| Crystal | Symmetry | Case | Method | Remark | Result |
|---|---|---|---|---|---|
| α-cristobalite SiO2(101) with 4.9 single silanols per nm² | - | etch step (*O)3SiBr + HF(g) → (*O)3SiF + HBr(g) (HF replacing Br), 1.63 nm² cell | HSE06-D3(BJ)//r2SCAN+rVV10 with a ωB97M-V cluster correction | not checked against measurements | ΔE_ads prior to reaction (< 0 when bound) -0.58 eV |
| TaP | I4₁md | free-standing 0.57 nm thick (001) film, 4 atomic layers, unlike faces with the top one Ta-terminated, with 9 N atoms/nm² adsorbed in an ordered layer on the top face | DFT-r2SCAN | - | N height above the topmost atom of the film 1.03 Å; closest contact distance from adsorbed nitrogen to any tantalum atom 1.96 Å |
| 4H-SiC | - | selenium-for-carbon substitution, 4H polytype, charge +1, spin 1/2, on the hexagonal site of C, about Cs symmetry, nucleus: Si with 3 C at 1.84 Å and 1 Se at 2.35 Å, with the most spin | PBEsol on HSE06 geometries | the isotropic part lacks core polarization | ²⁹Si Fermi contact term -44.5 MHz; silicon-29 dipolar hyperfine coupling constant (A∥ − A_iso)/2 -26.6 MHz |
| β-Ga₂O₃ (010) surface without adsorbates | - | Hf atom (in C6H18HfN3; bonded to 3 N, and to 2 O of the surface) of the adsorbed product of the step Hf(NMe2)4 → Hf(NMe2)3* + NMe2*, coverage 0.73 per nm² | PBEsol ΔSCF on r2SCAN+rVV10 geometries | not checked against measurements; the surface is metastable, as it has a lower form; the product may have lower forms; less sure for a transition metal in a compound | ΔBE(Hf 4f7/2) vs. Hf bound to 4 N in Hf(NMe2)4(g) 1.68 eV |